{"compound": "monoclinic C4H4N8", "space_group": "P21/c, monoclinic", "method": "HSE06+D3", "calculated direct gap Eg,dir [eV]": 3.666}
{"compound": "rhombohedral ordered WS1.5Se0.5", "space_group": "R3m, rhombohedral", "system": "-3.6% biaxial strain in the (0001) plane", "method": "DD-r2SCANH+SOC", "calculated direct gap Eg,dir [eV]": 2.392}